{"compound": "bare cubic TaN(100), distorted versus amorphous SiO2 with 4.1 OH per nm²", "system": "initial uptake of (benzene)(1,3-cyclohexadiene)ruthenium with no inhibitor, precursor at 10 Pa", "method": "transition-state theory on r2SCAN+rVV10 (no better than guessing on published processes)", "remark": "this method missed its lab check on sticking probabilities; first steps on ideal surfaces, not a film's selectivity; one patch of a glass that a learned potential made; the limits are for a further step that takes 1 s or no time; the slab has a lower form; this approach missed its lab check on selectivity; uptake on SiO2 may be too low; uptake on TaN(100) may be too high", "lower end of the estimated range of log10 of the TaN(100) versus SiO2 uptake-rate ratio at 150 °C": 1.6, "lower end of the estimated range of log10 of the TaN(100) versus SiO2 uptake-rate ratio at 250 °C": 2.3, "lower end of the estimated range of log10 of the TaN(100) versus SiO2 uptake-rate ratio at 350 °C": 2.8, "upper bound of the log10 uptake-rate ratio of TaN(100) to SiO2 at 150 °C": 4.2, "upper bound of the log10 uptake-rate ratio of TaN(100) to SiO2 at 250 °C": 7.1, "upper bound of the log10 uptake-rate ratio of TaN(100) to SiO2 at 350 °C": 9.0}